Computed values

formula  case  theory  remark  result
Ru(0001), with a quarter layer of O in hcp hollows (2×2)  C atom (bonded to 2 H, N and C; C-N 1.47 Å, C-C 1.52 Å) of intact adsorbed Hf(NEtMe)4, coverage 0.57 per nm²  RPBE ΔSCF on r2SCAN+rVV10 geometries  its lab check passed, but had no case like this  C 1s core-level binding energy relative to E_F (calibrated against one experimental peak) 285.40 eV
clean β-Si3N4(0001) slab  C atom (in C8H12Pt; bonded to 3 H and Pt; C-Pt 2.00 Å) of reacted Pt(MeCp)Me3 (split into C9H15Pt (on N and Si) and H (on N)), θ = 0.67 nm⁻²  r2SCAN ΔSCF on r2SCAN+rVV10 geometries  its lab check passed, but had no case like this; the surface is metastable, as it has a lower form; other products may be lower  C 1s binding energy (referenced to the vacuum level of the adsorbate-free surface, calibrated to one measured line) 290.41 eV